First-principles data

a learned potential, on a structure that the potential relaxed and DFT didn't run on intermetallic Pd₅In₄ in P4/m, #83 finished: volume after relaxation with a machine-learning interatomic potential instead of DFT = 17.76 Å³ per atom, E_f (MLIP energy and geometry, not DFT-relaxed) = -0.495 eV per atom, MLIP energy above competing phases (MLIP-relaxed structure, no DFT relaxation) = 139 meV atom⁻¹
a learned potential, on a structure that the potential relaxed and DFT didn't run on KMg2WO5F in Immm finished: volume after relaxation with a machine-learning interatomic potential instead of DFT = 13.05 Å³ per atom, E_f (MLIP energy and geometry, not DFT-relaxed) = -2.747 eV per atom, MLIP energy above competing phases (MLIP-relaxed structure, no DFT relaxation) = 81 meV atom⁻¹
a learned potential, on a structure that the potential relaxed and DFT didn't run on NaCuGe2O6 in Cmmm finished: volume after relaxation with a machine-learning interatomic potential instead of DFT = 9.83 Å³ per atom, E_f (MLIP energy and geometry, not DFT-relaxed) = -1.577 eV per atom, MLIP energy above competing phases (MLIP-relaxed structure, no DFT relaxation) = 119 meV atom⁻¹
a learned potential, on a structure that the potential relaxed and DFT didn't run on Na₂Si₇N₁₀ in Cm, #8 finished: volume after relaxation with a machine-learning interatomic potential instead of DFT = 10.52 Å³ per atom, E_f (MLIP energy and geometry, not DFT-relaxed) = -1.031 eV per atom, MLIP energy above competing phases (MLIP-relaxed structure, no DFT relaxation) = 175 meV atom⁻¹